{"compound": "In₃Y₉N₂", "space_group": "P3̄m1", "method": "DFT (r2SCAN)", "bulk elastic modulus [GPa]": 72}
{"compound": "RhMgNaF₆", "space_group": "P3̄1c", "method": "DFT (r2SCAN)", "bulk elastic modulus [GPa]": 48}
{"compound": "HfRh6Zn5", "space_group": "Cmmm", "method": "DFT (r2SCAN)", "bulk elastic modulus [GPa]": 196}
{"compound": "MnMgSi", "space_group": "P4/nmm", "method": "DFT (r2SCAN)", "bulk elastic modulus [GPa]": 71}
{"compound": "C15 Ni₂Ca", "space_group": "Fd3̄m", "method": "DFT (r2SCAN)", "bulk elastic modulus [GPa]": 100}
{"compound": "ZrLa₂S₅", "space_group": "Pnma", "method": "DFT (r2SCAN)", "bulk elastic modulus [GPa]": 79}
{"compound": "AlCoMg₃₀O₃₂", "space_group": "P4/mmm", "method": "r2SCAN+U", "bulk elastic modulus [GPa]": 168}
{"compound": "Cu2MnGeTe4", "space_group": "I-42m", "method": "r2SCAN+rVV10", "bulk elastic modulus [GPa]": 54}
{"compound": "Sn₄IrNi₂", "space_group": "C2/m", "method": "DFT (r2SCAN)", "bulk elastic modulus [GPa]": 124}
{"compound": "La4Bi2N2S", "space_group": "C2/m", "method": "r2SCAN+rVV10", "bulk elastic modulus [GPa]": 43}
{"compound": "InAu₆Pt", "space_group": "Amm2", "method": "DFT (r2SCAN)", "bulk elastic modulus [GPa]": 153}
{"compound": "C₂H₉FeNO₇P₂", "space_group": "P1̄", "method": "r2SCAN+U+rVV10", "bulk elastic modulus [GPa]": 39}
{"compound": "Sn₄AuPd", "space_group": "P4/mmm", "method": "DFT (r2SCAN)", "bulk elastic modulus [GPa]": 80}
{"compound": "AlZnCuCa", "space_group": "R3m", "method": "DFT (r2SCAN)", "bulk elastic modulus [GPa]": 58}
{"compound": "Ag₂La₃", "space_group": "I4/mmm", "method": "DFT (r2SCAN)", "bulk elastic modulus [GPa]": 39}
{"compound": "Sr3SiP4", "space_group": "Pnma", "method": "DFT (r2SCAN)", "bulk elastic modulus [GPa]": 48}